Crystal & Symmetry & Theory & ρ_calc [g/cc] & Atomization energy per atom [eV/atom] \\
\hline
V4O3 & P4/nmm & DFT (r2SCAN) & 5.81 & 5.76 \\